- SrPbTi2O6 (P4/mmm), +2.4% biaxial strain in the (001) plane: RPBE calculated VBM–CBM gap 1.78 eV; vs experimental value: Pb0.5Sr0.5TiO3 (alloy): optical gap = 3.55 eV (film)
- GeSnI4, sheet: hybrid DFT (HSE06) calculated VBM–CBM gap 2.52 eV
- high tridymite (SiO₂), +2.4% uniaxial strain along [11-20], other dimensions held: LAK calculated VBM–CBM gap 5.55 eV; vs experimental value: unstrained SiO2 (amorphous, fused silica): band gap = 9.0 eV (298 K)
- HfV₃N₄ (Cmmm): vdW-DF-C09 calculated VBM–CBM gap 0.00 eV